crystal, symmetry, system, method, remark, result
indium gallium zinc oxide, No. 160, "platinum dopant on a zinc site (Pt_{Zn}), in the growth that favours it most, with chemical potentials relative to the elements of 0 eV for Pt and -2.03 eV for Zn", r²SCAN with HSE06 band edges, an unsure finite-size correction; not checked against measurements, defect formation energy at the valence band maximum (q = +3) -1.53 eV
Al7BN8, No. 8, "strontium dopant on a boron site (Sr_{B}), an ordered alloy, in the growth that favours it most, with chemical potentials relative to the elements of -1.3 eV for Sr and -1.72 eV for B", r²SCAN with HSE06 band edges + a polaron self-interaction correction, the host itself is unstable; the chemical potentials are unsure; not converged with the cell's size; not checked against measurements, defect formation energy at the valence band maximum (q = 0) 1.56 eV